Within LC-ωPBE-D3(BJ)/SMD//B3LYP-D4, the conversion of CH3C(O)OOH and SiH2(CH3)2 to CH3COOH and SiH(OH)(CH3)2 in an aqueous medium (un-ionized molecules at 1 M in pure water, without explicit solvation) (remark: checked against only a few measurements) is found to have a Gibbs energy of reaction at 25 °C of -435.3 kJ/mol.
GB diffusion of C in the Σ5 (310)[001] symmetric tilt GB of fcc Au was studied in DFT-r2SCAN (remark: this method missed its lab check), where its segregation energy from its most stable site in bulk Au (negative if bound) equals -0.88 eV.
An O atom (bonded to 2 In, 1 Ga and 1 Zn; to 1 In, 1 Ga and 1 Zn without the defect; 2.74 Å from the defect) at interstitial H (charge -1; as H on metal; nearest metals In at 1.8 Å, In at 2.2 Å, Zn at 2.8 Å, In at 3.2 Å and Ga at 3.4 Å) in In-Ga-Zn oxide (amorphous, 3:2:1 metal atomic ratio) was studied in DFT-r2SCAN (remark: not checked against measurements; a learned potential made the glass; usually not the lowest form at this charge; without the cell's charged background, about 0.2 eV higher per unit of positive charge; with the core hole its sign may differ), where its initial-state O 1s binding-energy shift (relative to its element's mean in the defect-free film) equals -0.41 eV and its initial-state O 1s binding-energy shift (relative to the same atom without the defect) equals -0.27 eV.
The etch step (*Ge)GeF3 + *Ge-F → *Ge + *Ge + GeF4(g) (GeF4 leaving, with a neighbour's F; once the site has reacted with 2 F2) on Ge(110), with one F on each top Ge atom (1.36 nm² cell) was studied in r²SCAN+rVV10 (remark: its k-points omit Γ, so the gap may be too wide; may include the relief of strain in an etched pit; other bonds change too), where its calculated gap of the thin slab with its surface states (after the step, with any gaseous product gone) equals 1.40 eV.